Calculated properties

With r²SCAN+rVV10, we obtain for a freestanding (111)-oriented cubic fluorite CeO<sub>2</sub> (Fm-3m) film 5 cation layers thick (at +2% biaxial strain, bare) (remark: not checked against measurements) an in-plane σ<sub>bulk</sub> parallel to the 7.83 Å cell edge at the same strain (σ > 0 in tension) of 4.42 GPa, a bulk stress σ<sub>yy</sub> at the same strain (y in-plane and perpendicular to the 7.83 Å cell edge, tension positive) of 4.42 GPa, a magnitude of the in-plane shear stress along the 7.83 Å cell edge in the bulk crystal at the same strain of 0.01 GPa, a surface stress σ<sub>s</sub> parallel to the 7.83 Å side of the cell (+ tensile, − compressive) of 3.72 N/m, a transverse surface stress (90° to the 7.83 Å cell axis, tensile > 0) of 3.73 N/m and an absolute shear surface stress along the 7.83 Å lattice vector of 0.00 N/m.
With r²SCAN+rVV10, we obtain for the etch step CHF3(g) → CHF (on 1 Ni) + 2 F (each on 1 Al) (CHF3 breaking its C-F bond) on bare (110) facet of NiAl (0.92 nm² cell) (remark: its electronic state is in doubt) a Bader charge on the reacting Al atom in the transition state of 1.97 e, a Bader charge on the reacting C atom in the transition state of 1.44 e and a Bader charge on the reacting F atom in the transition state of -0.89 e.
With r²SCAN+rVV10, we obtain for C<sub>2</sub>H<sub>6</sub> adsorbed on amorphous HfO<sub>2</sub> with 6.7 F per nm² (coverage 0.84 per nm², intact) (remark: one small patch, and a learned potential made the glass; the surface is metastable, as it has a lower form) an adsorption-induced deformation energy of the surface of 0.03 eV, an adsorbate deformation energy of 0.02 eV, an interaction term of the adsorption energy, with adsorbate and surface in their deformed geometries of -0.53 eV and an E<sub>c</sub>^nl contribution to E<sub>ads</sub> of -0.25 eV.
Calculations on an O vacancy with added 2 H near the interface of Al2O3 on cation-terminated In0.5Ga0.5As(001) (0.1 Å into the In0.5Ga0.5As from interface 1, the upper cation-terminated (001) face of In0.5Ga0.5As against Al2O3) with HSE06 (remark: one site in one model; this method missed its lab check) yield a +2/0 trap level above the In<sub>0.5</sub>Ga<sub>0.5</sub>As valence band edge of 0.46 eV.
With PBEsol, we obtain for the band of the antisymmetric Si-H stretch of SiH2 bonded to two Si (one mode per cell) at the reacting site after the step Si2H6(g) → Si2H5* + H* (at the two atoms of one dimer (bare Si and bare Si)) on clean Si0.5Ge0.5(001)-2×1 (2.5 nm² cell) (remark: the product may have lower forms) a harmonic frequency of 2131 cm-1.
Calculations on Cl at a vacancy trap on the Ti sublattice of hexagonal Ti<sub>5</sub>Si<sub>3</sub> (P6<sub>3</sub>/mcm, hexagonal) (the lowest of the inequivalent Ti sites, Cl next to 5 Ti, including the vacancy's formation, Cl taken from Cl2 gas, removed Ti referred to the pure element) with r2SCAN (remark: not checked against measurements; a site further from the vacancy may bind it more) yield a dissolution energy neglecting zero-point vibrations of 1.10 eV and a zero-point-corrected energy of solution ΔE<sub>sol</sub> of 1.14 eV.
Calculations on an O atom (bonded to 1 In and 2 Ga; 2.91 Å from the defect) at an O vacancy (charge +2; the missing O was bonded to 3 In and 1 Ga; nearest metals In at 2.4 Å, In at 2.5 Å, Ga at 2.7 Å, In at 2.7 Å and Ga at 3.2 Å) in amorphous In-Ga mixed oxide with a molar In-to-Ga ratio of 1:1 with LAK on r²SCAN geometries (remark: such values missed their lab check; a learned potential made the glass; the structure isn't a minimum in HSE06) yield an oxygen-17 quadrupolar coupling C_Q of 5.90 MHz.
Calculations on a single Co interstitial in amorphous SiOₓ, x = 1.5 (charge +1, mean over cells) with HSE06 on r²SCAN geometries (remark: not checked against measurements; the glass is a bond-switching model; an electronic state is unsure) yield a migration barrier over 10 Å from the lowest-energy site of 1.58 eV.
Calculations on the gas-phase reaction HfEt(OMe)3 → HfH(OMe)3 + C2H4 with transition-state theory on ωB97M-V//PBE0-D3(BJ) (remark: not checked against measurements) yield a decadic logarithm of k∞ in s⁻¹ at a temperature of 300 °C of -1.3 and a decadic logarithm of k∞ in s⁻¹ at a temperature of 400 °C of 0.8.
With r²SCAN+rVV10, we obtain for antipolar orthorhombic (Pbca) HfO2 with Ce on 12.5% of the cation sites (clamped to the polar phase's (001) plane at -2% biaxial strain, in its own lowest orientation, one quasi-random Hf28Ce4O64 cell) (remark: not checked against measurements) a ΔE relative to the polar Pca2_1 film of -38.4 meV per formula unit.
With r²SCAN+rVV10, we obtain for the reaction GeH4(g) + H* → GeH3* + H2(g) (exchange with a surface group; the molecule's H atom bonds to the surface group's H atom, and the rest of the molecule stays on the surface) at a surface N adatom on AlN (0001) growth surface, 2×2, with N adatoms and H surface coverage (1.00 nm² cell) (remark: other bonds change too; the product isn't quite the equation's) a zero-point correction to ΔE<sub>rxn</sub>, from the separated reactants to the separated products of -0.18 eV.
Calculations on a silicon antisite on the hafnium site adjacent to a silicon antisite on the hafnium site in tetragonal HfSiO<sub>4</sub> (I4<sub>1</sub>/amd, tetragonal) (charge -1, spin 1/2, about C1 symmetry, nucleus: O with 2 Si at 1.66 to 1.67 Å and 1 Hf at 2.31 Å, 1.67 Å from the atom with the most spin) with r²SCAN on HSE06 geometries (remark: this charge is never the stable one; in a test radical the isotropic part was over 25% off the all-electron value) yield a ¹⁷O Fermi contact term of -38.5 MHz and an anisotropic part b of the ¹⁷O hyperfine interaction (A∥ = a<sub>iso</sub> + 2b) of -6.34 MHz.